First-principles data

According to DFT-PBEsol, ordered Cs0.5K0.5H (space group No. 160) has a static dielectric constant of 8.1.

According to DFT-r2SCAN, CaIn2PbBr6 (space group R3) (-3% uniaxial strain along [0001]) has a static dielectric constant of 18.5.